Computed values

Within PET-OMat-S (machine-learned potential), a neutral Zr vacancy in hexagonal zirconium mononitride (ZrN) (P63/mmc) (supercell of 36 atoms, under nitrogen-rich conditions) is found to have a formation energy of 0.46 eV.
I substituting for Te in a sheet of HfSeTe (14.3% I) was studied in SCAN (remark: doubtful), where its total spin moment per cell equals 0.500 Bohr magnetons and its highest spin magnetic moment among all atomic sites equals 0.053 Bohr magnetons.